[r²SCAN+U+rVV10 shifted to the HSE06 gap] VO(SO₄)·6H₂O [P1̄]: direct absorption onset at α = 1 μm⁻¹ = 5.90 eV, theoretical absorption edge offset above Eg = 1.40 eV, direct absorption onset at α = 10 μm⁻¹ = 6.69 eV, direct contribution to the absorption coefficient at 589 nm = 0.00 per μm, theoretical maximum power conversion efficiency of a 0.5 μm thick solar cell from direct absorption = 0.0 %
[r²SCAN shifted to the HSE06 gap] lithium zinc phosphate [R3]: direct absorption onset at α = 1 μm⁻¹ = 6.91 eV, theoretical absorption edge offset above Eg = 0.65 eV, direct absorption onset at α = 10 μm⁻¹ = 7.65 eV, direct contribution to the absorption coefficient at 589 nm = 0.00 per μm, theoretical maximum power conversion efficiency of a 0.5 μm thick solar cell from direct absorption = 0.0 %
[r²SCAN+U shifted to the HSE06 gap] sodium cobalt indium fluoride (NaCo₂InF₈) [Cmmm]: direct absorption onset at α = 1 μm⁻¹ = 5.51 eV, theoretical absorption edge offset above Eg = 1.31 eV, direct absorption onset at α = 10 μm⁻¹ = 6.70 eV, direct contribution to the absorption coefficient at 589 nm = 0.00 per μm, theoretical maximum power conversion efficiency of a 0.5 μm thick solar cell from direct absorption = 0.0 %
[r²SCAN shifted to the HSE06 gap] tetragonal cesium azide [I4/mcm]: direct absorption onset at α = 1 μm⁻¹ = 5.71 eV, theoretical absorption edge offset above Eg = 0.22 eV, direct absorption onset at α = 10 μm⁻¹ = 5.80 eV, direct contribution to the absorption coefficient at 589 nm = 0.00 per μm, theoretical maximum power conversion efficiency of a 0.5 μm thick solar cell from direct absorption = 0.0 %
[r²SCAN+rVV10 shifted to the HSE06 gap] C₉H₁₇CoN₆ [P1̄]: direct absorption onset at α = 1 μm⁻¹ = 5.84 eV, theoretical absorption edge offset above Eg = 0.11 eV, direct absorption onset at α = 10 μm⁻¹ = 6.81 eV, direct contribution to the absorption coefficient at 589 nm = 0.00 per μm, theoretical maximum power conversion efficiency of a 0.5 μm thick solar cell from direct absorption = 0.0 %
[r²SCAN+rVV10 shifted to the HSE06 gap] C₁₂H₁₀Cu₂N₄O₈ [P2₁/c]: direct absorption onset at α = 1 μm⁻¹ = 3.43 eV, theoretical absorption edge offset above Eg = 0.02 eV, direct absorption onset at α = 10 μm⁻¹ = 3.50 eV, direct contribution to the absorption coefficient at 589 nm = 0.00 per μm, theoretical maximum power conversion efficiency of a 0.5 μm thick solar cell from direct absorption = 1.5 %
[r²SCAN shifted to the HSE06 gap] calcium titanate [R3̄c]: direct absorption onset at α = 1 μm⁻¹ = 3.96 eV, theoretical absorption edge offset above Eg = 0.07 eV, direct absorption onset at α = 10 μm⁻¹ = 4.20 eV, direct contribution to the absorption coefficient at 589 nm = 0.00 per μm, theoretical maximum power conversion efficiency of a 0.5 μm thick solar cell from direct absorption = 0.1 %
[r²SCAN+rVV10 shifted to the HSE06 gap] magnesium zinc selenide (MgZnSe₂) [Pmn2₁]: direct absorption onset at α = 1 μm⁻¹ = 3.03 eV, theoretical absorption edge offset above Eg = 0.05 eV, direct absorption onset at α = 10 μm⁻¹ = 4.02 eV, direct contribution to the absorption coefficient at 589 nm = 0.00 per μm, theoretical maximum power conversion efficiency of a 0.5 μm thick solar cell from direct absorption = 4.2 %
[r²SCAN+rVV10 shifted to the HSE06 gap] NaInI4 [P21/c]: direct absorption onset at α = 1 μm⁻¹ = 3.34 eV, theoretical absorption edge offset above Eg = 0.07 eV, direct absorption onset at α = 10 μm⁻¹ = 3.71 eV, direct contribution to the absorption coefficient at 589 nm = 0.00 per μm, theoretical maximum power conversion efficiency of a 0.5 μm thick solar cell from direct absorption = 2.1 %
[r²SCAN shifted to the HSE06 gap] barium calcium zinc fluoride (BaCa₂ZnF₈) [P1̄]: direct absorption onset at α = 1 μm⁻¹ = 8.40 eV, theoretical absorption edge offset above Eg = 0.95 eV, direct absorption onset at α = 10 μm⁻¹ = 9.04 eV, direct contribution to the absorption coefficient at 589 nm = 0.00 per μm, theoretical maximum power conversion efficiency of a 0.5 μm thick solar cell from direct absorption = 0.0 %
[r²SCAN+rVV10 shifted to the HSE06 gap] yttrium indium gallium bromide (YInGa₂Br₆) [R3]: direct absorption onset at α = 1 μm⁻¹ = 3.66 eV, theoretical absorption edge offset above Eg = 0.06 eV, direct absorption onset at α = 10 μm⁻¹ = 3.85 eV, direct contribution to the absorption coefficient at 589 nm = 0.00 per μm, theoretical maximum power conversion efficiency of a 0.5 μm thick solar cell from direct absorption = 0.7 %
[r²SCAN+rVV10 shifted to the HSE06 gap] C6H13NO4 [P2/c]: direct absorption onset at α = 1 μm⁻¹ = 5.40 eV, theoretical absorption edge offset above Eg = 0.44 eV, direct absorption onset at α = 10 μm⁻¹ = 6.62 eV, direct contribution to the absorption coefficient at 589 nm = 0.00 per μm, theoretical maximum power conversion efficiency of a 0.5 μm thick solar cell from direct absorption = 0.0 %
[r²SCAN+rVV10 shifted to the HSE06 gap] BaMnGeS₄ [Fdd2]: direct absorption onset at α = 1 μm⁻¹ = 3.37 eV, theoretical absorption edge offset above Eg = 0.18 eV, direct absorption onset at α = 10 μm⁻¹ = 4.18 eV, direct contribution to the absorption coefficient at 589 nm = 0.00 per μm, theoretical maximum power conversion efficiency of a 0.5 μm thick solar cell from direct absorption = 2.0 %
[r²SCAN shifted to the HSE06 gap] Ba5Si8O21 [C2/c]: direct absorption onset at α = 1 μm⁻¹ = 6.92 eV, theoretical absorption edge offset above Eg = 0.62 eV, direct absorption onset at α = 10 μm⁻¹ = 8.02 eV, direct contribution to the absorption coefficient at 589 nm = 0.00 per μm, theoretical maximum power conversion efficiency of a 0.5 μm thick solar cell from direct absorption = 0.0 %
[r²SCAN+rVV10 shifted to the HSE06 gap] phosphorus pentafluoride [P6₃/mmc]: direct absorption onset at α = 1 μm⁻¹ = 10.94 eV, theoretical absorption edge offset above Eg = 0.83 eV, direct absorption onset at α = 10 μm⁻¹ = 11.34 eV, direct contribution to the absorption coefficient at 589 nm = 0.00 per μm, theoretical maximum power conversion efficiency of a 0.5 μm thick solar cell from direct absorption = 0.0 %
[r²SCAN+rVV10 shifted to the HSE06 gap] C₁₆H₂₈Cl₂F₆P₂Pd [P1̄]: direct absorption onset at α = 1 μm⁻¹ = 4.29 eV, theoretical absorption edge offset above Eg = 0.30 eV, direct absorption onset at α = 10 μm⁻¹ = 4.49 eV, direct contribution to the absorption coefficient at 589 nm = 0.00 per μm, theoretical maximum power conversion efficiency of a 0.5 μm thick solar cell from direct absorption = 0.0 %
[r²SCAN shifted to the HSE06 gap] sodium thallium oxide (Na₃TlO₂) [Pnma]: direct absorption onset at α = 1 μm⁻¹ = 3.12 eV, theoretical absorption edge offset above Eg = 0.40 eV, direct absorption onset at α = 10 μm⁻¹ = 3.22 eV, direct contribution to the absorption coefficient at 589 nm = 0.00 per μm, theoretical maximum power conversion efficiency of a 0.5 μm thick solar cell from direct absorption = 2.9 %
[r²SCAN+rVV10 shifted to the HSE06 gap] C₁₂H₆Cl₄ [C2/c]: direct absorption onset at α = 1 μm⁻¹ = 4.18 eV, theoretical absorption edge offset above Eg = 0.18 eV, direct absorption onset at α = 10 μm⁻¹ = 4.40 eV, direct contribution to the absorption coefficient at 589 nm = 0.00 per μm, theoretical maximum power conversion efficiency of a 0.5 μm thick solar cell from direct absorption = 0.0 %
[r²SCAN shifted to the HSE06 gap] RbB3O5 [P212121]: direct absorption onset at α = 1 μm⁻¹ = 7.89 eV, theoretical absorption edge offset above Eg = 0.55 eV, direct absorption onset at α = 10 μm⁻¹ = 8.76 eV, direct contribution to the absorption coefficient at 589 nm = 0.00 per μm, theoretical maximum power conversion efficiency of a 0.5 μm thick solar cell from direct absorption = 0.0 %
[r²SCAN+U shifted to the HSE06 gap] K₂CoP₄O₁₂ [Cc]: direct absorption onset at α = 1 μm⁻¹ = 6.24 eV, theoretical absorption edge offset above Eg = 1.24 eV, direct absorption onset at α = 10 μm⁻¹ = 7.83 eV, direct contribution to the absorption coefficient at 589 nm = 0.00 per μm, theoretical maximum power conversion efficiency of a 0.5 μm thick solar cell from direct absorption = 0.0 %
[r²SCAN shifted to the HSE06 gap] hafnium pyrophosphate [Pnnm]: direct absorption onset at α = 1 μm⁻¹ = 7.27 eV, theoretical absorption edge offset above Eg = 0.49 eV, direct absorption onset at α = 10 μm⁻¹ = 7.44 eV, direct contribution to the absorption coefficient at 589 nm = 0.00 per μm, theoretical maximum power conversion efficiency of a 0.5 μm thick solar cell from direct absorption = 0.0 %
[r²SCAN shifted to the HSE06 gap] Dy₆SeO₁₂ [R3̄] (remark: 4f levels left out): direct absorption onset at α = 1 μm⁻¹ = 3.92 eV, theoretical absorption edge offset above Eg = 0.16 eV, direct absorption onset at α = 10 μm⁻¹ = 5.52 eV, direct contribution to the absorption coefficient at 589 nm = 0.00 per μm, theoretical maximum power conversion efficiency of a 0.5 μm thick solar cell from direct absorption = 0.1 %
[r²SCAN+U shifted to the HSE06 gap] cesium molybdenum fluoride (Cs₃MoF₆) [I4/mmm]: direct absorption onset at α = 1 μm⁻¹ = 5.37 eV, theoretical absorption edge offset above Eg = 2.36 eV, direct absorption onset at α = 10 μm⁻¹ = 7.99 eV, direct contribution to the absorption coefficient at 589 nm = 0.00 per μm, theoretical maximum power conversion efficiency of a 0.5 μm thick solar cell from direct absorption = 0.0 %
[r²SCAN shifted to the HSE06 gap] Cs₂(H₃PO₄)(SeO₄) [P2₁/c]: direct absorption onset at α = 1 μm⁻¹ = 7.18 eV, theoretical absorption edge offset above Eg = 0.68 eV, direct absorption onset at α = 10 μm⁻¹ = 7.67 eV, direct contribution to the absorption coefficient at 589 nm = 0.00 per μm, theoretical maximum power conversion efficiency of a 0.5 μm thick solar cell from direct absorption = 0.0 %
[r²SCAN+rVV10 shifted to the HSE06 gap] iodine heptafluoride [Aea2]: direct absorption onset at α = 1 μm⁻¹ = 4.86 eV, theoretical absorption edge offset above Eg = 0.61 eV, direct absorption onset at α = 10 μm⁻¹ = 5.58 eV, direct contribution to the absorption coefficient at 589 nm = 0.00 per μm, theoretical maximum power conversion efficiency of a 0.5 μm thick solar cell from direct absorption = 0.0 %
[r²SCAN shifted to the HSE06 gap+SOC] potassium lead fluoride (KPb₂F₅) [Cmcm]: direct absorption onset at α = 1 μm⁻¹ = 4.66 eV, theoretical absorption edge offset above Eg = 0.09 eV, direct absorption onset at α = 10 μm⁻¹ = 4.92 eV, direct contribution to the absorption coefficient at 589 nm = 0.00 per μm, theoretical maximum power conversion efficiency of a 0.5 μm thick solar cell from direct absorption = 0.0 %
[r²SCAN shifted to the HSE06 gap] Li2In2SiS6 [Cc]: direct absorption onset at α = 1 μm⁻¹ = 3.53 eV, theoretical absorption edge offset above Eg = 0.27 eV, direct absorption onset at α = 10 μm⁻¹ = 4.27 eV, direct contribution to the absorption coefficient at 589 nm = 0.00 per μm, theoretical maximum power conversion efficiency of a 0.5 μm thick solar cell from direct absorption = 1.3 %
[r²SCAN shifted to the HSE06 gap] KCaP₃O₉ [Pnma]: direct absorption onset at α = 1 μm⁻¹ = 7.99 eV, theoretical absorption edge offset above Eg = 0.84 eV, direct absorption onset at α = 10 μm⁻¹ = 9.21 eV, direct contribution to the absorption coefficient at 589 nm = 0.00 per μm, theoretical maximum power conversion efficiency of a 0.5 μm thick solar cell from direct absorption = 0.0 %
[r²SCAN shifted to the HSE06 gap] bismuth indate [Pnma]: direct absorption onset at α = 1 μm⁻¹ = 3.97 eV, theoretical absorption edge offset above Eg = 0.28 eV, direct absorption onset at α = 10 μm⁻¹ = 4.20 eV, direct contribution to the absorption coefficient at 589 nm = 0.00 per μm, theoretical maximum power conversion efficiency of a 0.5 μm thick solar cell from direct absorption = 0.1 %
[r²SCAN+rVV10 shifted to the HSE06 gap] Rb2CaCu2Cl6 [C2/m]: direct absorption onset at α = 1 μm⁻¹ = 4.42 eV, theoretical absorption edge offset above Eg = 0.23 eV, direct absorption onset at α = 10 μm⁻¹ = 4.96 eV, direct contribution to the absorption coefficient at 589 nm = 0.00 per μm, theoretical maximum power conversion efficiency of a 0.5 μm thick solar cell from direct absorption = 0.0 %
[r²SCAN+U shifted to the HSE06 gap] magnesium manganese vanadium oxide (Mg₁₄MnVO₁₆) [Pmmm]: direct absorption onset at α = 1 μm⁻¹ = 4.17 eV, theoretical absorption edge offset above Eg = 1.19 eV, direct absorption onset at α = 10 μm⁻¹ = 4.21 eV, direct contribution to the absorption coefficient at 589 nm = 0.00 per μm, theoretical maximum power conversion efficiency of a 0.5 μm thick solar cell from direct absorption = 0.1 %
[r²SCAN+rVV10 shifted to the HSE06 gap] S2Br2 [Aea2]: direct absorption onset at α = 1 μm⁻¹ = 3.08 eV, theoretical absorption edge offset above Eg = 0.20 eV, direct absorption onset at α = 10 μm⁻¹ = 3.12 eV, direct contribution to the absorption coefficient at 589 nm = 0.00 per μm, theoretical maximum power conversion efficiency of a 0.5 μm thick solar cell from direct absorption = 3.4 %